| crystal | symmetry | system | method | shear modulus (Hill average) [GPa] | Young's modulus (Hill average) [GPa] | elastic constant C11 [GPa] | elastic constant C12 [GPa] | elastic constant C13 [GPa] | elastic constant C33 [GPa] |
|---|---|---|---|---|---|---|---|---|---|
| intermetallic Ta₃PdIr₂ | P4/mmm | - | MACE-MPA-0 (machine-learned potential) | 94.74 | 252.0 | 395.9 | 172.8 | 165.7 | 424.8 |
| RbTlZn₂As₂ (rubidium thallium zinc arsenide) | P-3m1 | keeping the RbTlZn₂Sb₂ lattice | DFT-PBEsol | 14.11 | 32.77 | 46.81 | 6.45 | 6.56 | 21.43 |
| intermetallic Ni₅CuAl₄ | P4/mmm | - | DFT-r2SCAN | 61.49 | 165.6 | 200.0 | 181.2 | 155.2 | 235.4 |
| CsScS₂ (cesium scandium sulfide) | P6₃/mmc | - | MACE-MPA-0 (machine-learned potential) | 28.39 | 70.83 | 80.92 | 27.95 | 24.44 | 107.0 |